Computed values

DFT-r2SCAN run on Ba3Rh7Zn2 (space group R-3m) finished: elastic constant (C11) = 162 GPa, elastic constant (C12) = 92.1 GPa, elastic constant (C13) = 79.3 GPa, elastic constant (C33) = 178 GPa, elastic constant (C44) = 34.3 GPa, elastic constant (C14) = 8.1 GPa
r²SCAN+rVV10 run on PaBr4 (space group I4_1/amd) finished: elastic constant (C11) = 102 GPa, elastic constant (C12) = 14.7 GPa, elastic constant (C13) = 19.0 GPa, elastic constant (C33) = 40.5 GPa, elastic constant (C44) = 15.0 GPa, elastic constant (C66) = 12.9 GPa